Simulation summary

Cd6SnO8 (space group Fm-3m, no. 225)
functional: r2SCAN
formation energy of a surface O vacancy: 1.73 eV

Fe2WO6 (space group Pbcn, no. 60), element: O, u: Fe 2.4
functional: r2SCAN+U with 2.4 eV on Fe
formation energy of a surface O vacancy: 2.63 eV

α-CoV2O6 (space group C2/m, no. 12)
functional: r2SCAN+U
formation energy of a surface O vacancy: 1.98 eV

delafossite YCuO2 (space group R-3m)
functional: r2SCAN
formation energy of a surface O vacancy: 5.19 eV

diopside (CaMgSi2O6) (space group C2/c)
functional: r2SCAN
formation energy of a surface O vacancy: 5.11 eV

BaMo6O10 (space group Pnma, no. 62)
functional: r2SCAN+U
formation energy of a surface O vacancy: 3.67 eV

Ba7Mg2Mn3V2O20 (space group R-3m)
functional: r2SCAN+U
formation energy of a surface O vacancy: 4.97 eV

alumotantite (AlTaO4)
functional: r2SCAN
formation energy of a surface O vacancy: 6.37 eV

Ca2SiB2O7 (space group P-421m)
functional: r2SCAN
formation energy of a surface O vacancy: 5.51 eV

perovskite DyVO3
functional: r2SCAN
formation energy of a surface O vacancy: 5.26 eV

ZnCoFe4O8 (space group F-43m, no. 216)
functional: r2SCAN+U
formation energy of a surface O vacancy: 3.03 eV

KV3Si2O9 (space group P6_3/mmc, no. 194)
functional: r2SCAN+U
formation energy of a surface O vacancy: 5.00 eV

CaNb3O6 (space group Immm, no. 71)
functional: r2SCAN
formation energy of a surface O vacancy: 5.96 eV

Cd2Ta2O7 (space group Fd-3m)
functional: r2SCAN
formation energy of a surface O vacancy: 2.06 eV

orthorhombic Y2Mo3O12 (space group Pbcn, no. 60)
functional: r2SCAN+U
formation energy of a surface O vacancy: 4.06 eV

zircon-type LuVO4, element: O
functional: r2SCAN
formation energy of a surface O vacancy: 4.94 eV

Sn6SiO8 (space group P6_3mc, no. 186)
functional: r2SCAN
formation energy of a surface O vacancy: 4.06 eV

VBO4 (space group I-4, no. 82)
functional: r2SCAN
formation energy of a surface O vacancy: 3.69 eV

FeVSbO6 (space group P4_2nm, no. 102)
functional: r2SCAN+U
formation energy of a surface O vacancy: 2.35 eV

Ni2SiO4 (space group Fd-3m), element: O, face: (1 0 0)
functional: r2SCAN+U
formation energy of a surface O vacancy: 3.57 eV

TaMoO4 (space group Cmmm)
functional: r2SCAN+U
formation energy of a surface O vacancy: 5.56 eV

CaFe2(PO4)2 (space group P2_1/c, no. 14)
functional: r2SCAN+U
formation energy of a surface O vacancy: 4.53 eV

CaV3O8 (space group C2/m, no. 12), element: O, face: (1 1 -2)
functional: r2SCAN+U
formation energy of a surface O vacancy: 2.66 eV

TaWO5 (space group C2/c)
functional: r2SCAN+U
formation energy of a surface O vacancy: 3.95 eV